Computed values

Q: What does r2SCAN meta-GGA give for Sn on In's site next to interstitial O in bixbyite In2O3 [Ia-3] (charge +1, on the In site with 6 O at 2.13 to 2.23 Å, atom: In with 7 O at 2.15 to 2.23 Å, 2.2 Å from the defect)?
A: The ground-state Bader charge of In is 1.98 e and the shift in the QTAIM atomic charge of In from its value in the defect-free crystal is 0.05 e.

Q: What does r2SCAN meta-GGA give for Se incorporated on the O sublattice in InGaZnO₄ [#10] (Ga and Zn ordered in rows, charge +2, on the O site with 2 Ga at 1.90 Å and 2 Zn at 1.99 to 2.34 Å)?
A: The Bader charge of one In atom 3.2 Å from the defect center is 1.94 e, the Bader charge of one O atom 3.4 Å from the defect center is -1.29 e, the Bader charge of one O atom 3.5 Å from the defect center is -1.29 e, the Bader charge of one In atom 4.0 Å from the defect center is 1.94 e and the Bader charge of one O atom 4.8 Å from the defect center is -1.26 e.